| Crystal | Symmetry | Case | Theory | Remark | Result |
|---|---|---|---|---|---|
| indium gallium aluminum phosphide InGa5Al2P8 | No. 6 | - | DFT (r2SCAN) | - | cell parameter a 6.759 Å; cell parameter along the b axis 3.899 Å; cell parameter along the c axis 12.94 Å |
| radium molybdenum fluoride RaMoF6 | No. 166 | F-site Cl (Cl_F), 1 in 18 | DFT (r2SCAN) | doubtful: the cells may differ in a second way, such as a distortion that only some of them made, so their differences needn't come from the stated change | cell parameter a 7.823 Å; cell parameter along the c axis 7.633 Å; average distance from the impurity site to its closest neighbour 2.350 Å; relative change in mean atomic volume 5.260 % |